Calculated properties

amorphous InGaZnO4 quenched at 270 K/ps, In atom (neighbours O at 2.07, 2.08, 2.09, 2.14 and 2.26 Å; nearest metal Zn at 2.95 Å), no defects, quench #2 / r²SCAN ΔSCF (remark: not checked against measurements; a learned potential made the glass) / In 3d binding energy relative to the average for indium in the defect-free film: -0.06 eV